Calculated properties

Q: What does rev-vdW-DF2//r2SCAN+rVV10 give for MoCl5 adsorbed on a full inhibitor layer of acetylacetone (enol) (bound by Hacac + OH* → C5H7O2* + H2O; 2.8 per nm²) on wz-CoO(0001) with 5.7 bridging OH nm⁻², as a model of the native oxide on cobalt (1.40 nm² supercell) (remark: not checked against measurements; a surface atom is drawn up, over an unknown barrier; includes a rearrangement of the surface; its electronic state is in doubt; this method nearly closes the oxide's gap)?
A: The non-dissociative adsorption energy (negative if bound) is -3.04 eV.

Task: estimate the rev-vdW-DF2//r2SCAN+rVV10 result for tetrakis(dimethylamido)hafnium adsorbed on a full inhibitor layer of 3-hexyne (bound by hexyne + H* → C6H11*; 2.5 per nm²), less one molecule per cell, on non-crystalline HfO2 with 6.7 surface OH groups per square nanometer (1.19 nm² supercell) (remark: not checked against measurements; one patch of a glass that a learned potential made).
Answer: non-dissociative adsorption energy (negative if bound) -0.86 eV

Q: What does ωB97M-V//r2SCAN+rVV10 give for bis(ethylcyclopentadienyl)ruthenium adsorbed on a full inhibitor layer of (3-aminopropyl)triethoxysilane (bound by APTES + H* → SiC7H18NO2* + C2H6O; 1.4 per nm²), less one molecule per cell, on non-crystalline SiO2 with 4.1 surface OH groups per square nanometer (1.45 nm² supercell) (remark: not checked against measurements; one patch of a glass that a learned potential made; the slab has a lower form)?
A: The non-dissociative adsorption energy (negative if bound) is -1.30 eV.

Task: estimate the rev-vdW-DF2//r2SCAN+rVV10 result for bis(ethylbenzene)molybdenum adsorbed on a full inhibitor layer of pyridine (bound by pyridine → C5H4N* + ½ H2; 4.6 per nm²), less one molecule per cell, on pristine Mo(110) (1.54 nm² supercell) (remark: not checked against measurements; a structure isn't fully relaxed).
Answer: non-dissociative adsorption energy (negative if bound) -0.53 eV

Task: estimate the optB88-vdW//r2SCAN+rVV10 result for HfCl4 adsorbed on a full inhibitor layer of pyridine (bound by pyridine → C5H4N* + ½ H2; 4.7 per nm²), less one molecule per cell, on bare Cu(111) (1.48 nm² cell) (remark: not checked against measurements; it binds more strongly between the inhibitors).
Answer: non-dissociative adsorption energy (negative if bound) -0.83 eV

Q: What does rev-vdW-DF2//r2SCAN+rVV10 give for tetrakis(ethylmethylamido)hafnium adsorbed on a full inhibitor layer of butanethiol (bound by BuSH → C4H9* + S* + ½ H2; 2.7 per nm²) on pristine W(110) (1.48 nm² supercell) (remark: not checked against measurements; its electronic state is in doubt)?
A: The non-dissociative adsorption energy (negative if bound) is -0.97 eV.

Q: What does HSE06-D3(BJ)//r2SCAN+rVV10 give for bis(diethylamino)silane adsorbed on amorphous Si3N4 with 4.3 NH2 and 4.3 NH per nm² (2.33 nm² cell) (remark: not checked against measurements; one patch of a glass that a learned potential made; the slab has a lower form)?
A: The non-dissociative adsorption energy (negative if bound) is -1.01 eV.

Task: estimate the optB88-vdW//r2SCAN+rVV10 result for methoxo(methyl)bis(methylcyclopentadienyl)hafnium adsorbed on a full inhibitor layer of (dimethylamino)trimethylsilane (bound by SiMe3(NMe2) → SiC5H14N* + ½ H2; 1.9 per nm²) on pristine Ru(0001) (1.57 nm² supercell) (remark: not checked against measurements).
Answer: non-dissociative adsorption energy (negative if bound) -0.85 eV

Q: What does HSE06-D3(BJ)//r2SCAN+rVV10 give for tetrakis(ethylmethylamido)hafnium adsorbed on bare amorphous Al2O3 substrate (1.11 nm² supercell) (remark: not checked against measurements; crowded by its periodic images; includes a rearrangement of the surface; one patch of a glass that a learned potential made)?
A: The non-dissociative adsorption energy (negative if bound) is -4.66 eV.

Q: What does rev-vdW-DF2//r2SCAN+rVV10 give for imidazole adsorbed on bare TiN(100) (1.16 nm² cell) (remark: not checked against measurements; its electronic state is in doubt)?
A: The non-dissociative adsorption energy (negative if bound) is -1.03 eV.

Q: What does r2SCAN+rVV10 give for MoCl5 adsorbed on clean (001) surface of C54-TiSi2 (1.57 nm² supercell) (remark: not checked against measurements; the slab has a lower form)?
A: The non-dissociative adsorption energy (negative if bound) is -7.48 eV.

Q: What does optB88-vdW//r2SCAN+rVV10 give for bis(cyclopentadienyl)dimethylhafnium adsorbed on amorphous WO3 with 4.1 × 10¹⁴ OH/cm² (model of W native oxide) (1.46 nm² supercell) (remark: not checked against measurements; one patch of a glass that a learned potential made)?
A: The non-dissociative adsorption energy (negative if bound) is -1.11 eV.

Task: estimate the HSE06-D3(BJ)//r2SCAN+rVV10 result for HfCl4 adsorbed on a full inhibitor layer of pyridine (bound by pyridine + H* → C5H6N*; 1.4 per nm²), less one molecule per cell, on non-crystalline TiO2 with 4.1 surface OH groups per square nanometer (1.46 nm² supercell) (remark: not checked against measurements; one patch of a glass that a learned potential made).
Answer: non-dissociative adsorption energy (negative if bound) -2.67 eV

Q: What does rev-vdW-DF2//r2SCAN+rVV10 give for HfCl4 adsorbed on a full inhibitor layer of ethanol (bound by EtOH → C2H5O* + ½ H2; 5.4 per nm²), less one molecule per cell, on pristine Co(0001) (1.47 nm² supercell) (remark: not checked against measurements; it binds more strongly between the inhibitors; the reference layer relaxed to a lower form)?
A: The non-dissociative adsorption energy (negative if bound) is -0.29 eV.

Task: estimate the r2SCAN+rVV10 result for tetrakis(dimethylamido)hafnium adsorbed on a full inhibitor layer of trimethoxy(propyl)silane (bound by Si(nPr)(OMe)3 → SiC6H15O3* + ½ H2; 1.8 per nm²) on pristine Pt(111) (1.67 nm² supercell) (remark: not checked against measurements).
Answer: non-dissociative adsorption energy (negative if bound) -0.96 eV

Task: estimate the optB88-vdW//r2SCAN+rVV10 result for methoxo(methyl)bis(methylcyclopentadienyl)hafnium adsorbed on non-crystalline Ta2O5 with 4.7 surface OH groups per square nanometer (1.27 nm² supercell) (remark: not checked against measurements; one patch of a glass that a learned potential made; the adsorbed molecule has a nearly broken bond; the slab has a lower form).
Answer: non-dissociative adsorption energy (negative if bound) -2.05 eV

Task: estimate the HSE06-D3(BJ)//r2SCAN+rVV10 result for HfCl4 adsorbed on a full inhibitor layer of ethanol (bound by EtOH + OH* → C2H5O* + H2O; 5.6 per nm²) on Cu2O(100) with 5.6 bridging OH per nm² (a model of copper's native oxide) (1.43 nm² cell) (remark: not checked against measurements).
Answer: non-dissociative adsorption energy (negative if bound) -0.45 eV